First-principles data

When the Ta-W compound TaW2 (Fmmm, no. 69) is calculated with MACE-MPA-0 (machine-learned potential), the formation energy is -0.1 eV atom⁻¹.